First-principles data

Calculations on the cadmium hafnium fluoride CdHfF$_6$ (space group P4/mmm, no. 123) (ε$_{biax}$ = -1.5% in the (001) plane) with DFT-PBEsol (remark: doubtful: the smearing may have much effect on the result) yield a R(589 nm) of 2.628 %, an optical constant n at 589 nm of 1.387 and an extinction coefficient at 589 nm of 0.004.
With hybrid DFT (HSE06), we obtain for the sodium lithium actinium phosphide NaLi$_2$AcP$_2$ (space group P$\bar{3}$m1, no. 164) (ε_[0001] = -0.8%, uniaxial) a cell parameter a of 4.397 angstrom, a unit cell dimension c of 7.167 angstrom, a D$_{calc}$ of 4.510 g/cm^3, an average nearest-neighbor distance of 2.736 angstrom, a shortest P–neighbor distance in the first coordination shell of 2.633 angstrom and a largest P–ligand distance in the first coordination shell of 3.149 angstrom.